First-principles data

According to optB88-vdW//rev-vdW-DF2, SiHCl2 adsorbed on Co/Si-terminated CoSi(100) precovered with 1.9 (EtCp) per nm² (1.56 nm² cell) (remark: the same calculation in rev-vdW-DF2 missed its lab check on clean surfaces; the clean surface's cell may differ in width) has a change in adsorption energy from the clean surface (positive if weaker) of 0.06 eV.
At the r2SCAN molecular dynamics level, the recoil ejection of SiI from the surface of H-terminated Si(100)-(2×1) (initially one H per dimer atom) with 5.1 H atoms per nm² replaced by I (kick along the outward normal to the group SiI as a whole, which has 3 Si-Si bonds to the surface and whose Si lies 2.35 Å below the highest atom, 1.18 nm² cell at 0 K, one trajectory after a recoil of 28.13 eV, the departing fragment being the kicked atoms with any ligands that hung on them, less any that have broken away) shows a rise of the departing fragment (at 66.31 fs) of 3.54 Å, a rise of the departing fragment (at 76.52 fs) of 4.04 Å, a rise of the departing fragment (at 127.59 fs) of 4.52 Å and a rise of the departing fragment (at 142.76 fs) of 5.03 Å.
According to r2SCAN+rVV10 on rev-vdW-DF2 geometries, an ordered monolayer of the phosphonic acid C12H11O3P (R-PO(OH)2 → RPO3H* + ½ H2, R = biphenyl-4-yl) on bare Al(111) (4.84 molecules per nm², 2 per cell) (remark: not checked against measurements; a thicker slab binds a little more weakly) has a reaction energy per molecule (from the uncoated surface and the gas, negative if favourable) of -3.02 eV.
According to r²SCAN, rhombohedral LiTaO3 (lithium tantalate) (No. 161) (isostructural with LiNbO3, stretched biaxially to equal strains in the (11-20) plane, thickness free to change) has a lowest phonon frequency (over a small supercell's wavevectors without the translations, negative if imaginary, at 4% biaxial strain) of 3.20 THz and a lowest phonon frequency (over a small supercell's wavevectors without the translations, negative if imaginary, at 6% biaxial strain) of 2.71 THz.